Computed values

1. Ba2Ag2Te2Se (C2/m): OFR2 (remark: doubtful) hole eff. mass (directional harmonic avg.) 0.404 m₀
2. Ga$_2$STe$_2$ (Imm2), -0.75% biaxial strain in the (100) plane: optB88-vdW hole eff. mass (directional harmonic avg.) 0.353 m₀
3. bromoform (CHBr$_3$) (P6$_3$), at 8 GPa: vdW-DF-cx (remark: doubtful) hole eff. mass (directional harmonic avg.) 0.778 m₀
4. Mg$_3$CdO$_4$ (Cmmm): mTASK (remark: doubtful) hole eff. mass (directional harmonic avg.) 1.030 m₀
5. CdMnS$_2$ (Cm): r2SCAN (remark: doubtful) hole eff. mass (directional harmonic avg.) 0.632 m₀
6. CoPTe (P213): PBEsol hole eff. mass (directional harmonic avg.) 0.335 m₀, Hill shear modulus 101.8 GPa, modulus of elasticity (Hill average) 246.3 GPa, stiffness matrix element C11 326.4 GPa, stiffness matrix element C12 49.14 GPa
7. ZrTi$_2$GeO$_8$ (Cm), at 10 GPa: PBEsol (remark: doubtful) hole eff. mass (directional harmonic avg.) 4.284 m₀
8. Si (C2/m), +3.6% biaxial strain in the (010) plane, other dimensions held: rMS-RPBEl hole eff. mass (directional harmonic avg.) 0.288 m₀ [experiment: unstrained Si (Fd-3m): hole mass = 0.52 m_e]
9. β-Lu$_2$Si$_2$O$_7$, at 4.5 GPa: WC hole eff. mass (directional harmonic avg.) 2.551 m₀
10. In2Ga2GeO8 (C2/m), -3% biaxial strain in the (001) plane: r2SCAN (remark: doubtful) hole eff. mass (directional harmonic avg.) 4.638 m₀
11. ZnCdGe$_2$P$_2$As$_2$ (C2): PBEsol hole eff. mass (directional harmonic avg.) 0.110 m₀
12. Ag$_3$TlZrS$_4$ (P$\bar{4}$3m), +1% biaxial strain in the (001) plane, other dimensions held: LAK hole eff. mass (directional harmonic avg.) 0.877 m₀